Formula & Space group & System & Functional & Remark & W$_{sep}$(with Te) − W$_{sep}$(pure) per Te atom for rigid cleavage [eV] & Critical stress σ$_c$ for rigid cleavage, estimated at the r²SCAN peak-stress opening [GPa] & Relative change in cohesive strength vs. the pure crystal (estimated at the r2SCAN peak-stress separation) [%] \\
\hline
metallic rhodium & Fm$\bar{3}$m & brittle cleavage along a (111) sheet of Te solutes occupying Rh lattice sites, Γ_Te = 4.0 nm⁻² (1 per 4 primitive 2D cells), cell charge q = 0, cleaved between atomic planes spaced by 2.19 Å & RPBE on rescaled r²SCAN geometries & not checked against measurements & -1.63 & 22.0 & -26.1 \\